Computed values

Crystal  Symmetry  System  Functional  Remark  Result
amorphous Zn2SiO4  -  reaction Si-O + H2 → Si-H + H-O of one molecule with one Si-O bond, at one 1.6 Å bond picked as typical, with the attacked Si bonded to 4 O, and the leaving O to 1 Si and 2 Zn at angles of 96° and 149° to the bond  r2SCAN+rVV10  not checked against measurements; a learned potential made the glass; the search is unsure in glasses with a metal  E(pre-reaction complex) − E(empty glass) − E(free molecule) 0.09 eV
strontium titanium trioxide  Pm-3m  (110) surface, cubic perovskite structure, 16.6 Å slab, relaxed in the 1×1 cell, a cut that shares one atomic plane's atoms between the two sides, with O outermost on both sides, for the outermost O atom  DFT (r2SCAN)  in r2SCAN the structure is unstable, or nearly so, even before it's strained; may depend on the slab's thickness  outward displacement from the ideal bulk position -0.33 Å; in-plane displacement from the bulk position 0.23 Å; Bader charge -1.17 e; minimum O-Ti distance 1.74 Å
InAl3As4  P-43m  Fe at the In position (Fe_In), alloy with an ordered atomic arrangement  hybrid DFT (HSE06)  less sure for a partly filled d or f shell; this method missed its lab check  (1-/0) level relative to the valence band maximum 0.69 eV; (1-/0) level's depth below the conduction band minimum 1.46 eV
the reactant complex of the gas-phase protolysis Sn(CH3)F3 + HF → SnF4 + CH4  -  singlet  ωB97X-D3(BJ)  -  ΔS with respect to the free reactants at 298 K and 1 bar -112.2 J/(mol K); Hirshfeld charge of the first reactant fragment -0.01 e